- PtTiSe2Te2 (space group #164), point defect Br_Te, doped with 25% bromine: rev-vdW-DF2 density of states N(E) averaged over approximately EF ± 0.4 eV 0.689 states/eV per atom, total magnetization of the cell 0.001 Bohr magnetons, maximum spin magnetic moment on a single atom 0.000 Bohr magnetons
- rock-salt ZnO (space group #225): DFT-PBEsol calculated VBM–CBM gap 0.67 eV; vs experiment: ZnO (hexagonal (C6v)): band gap = 3.44 eV (single crystal, direct)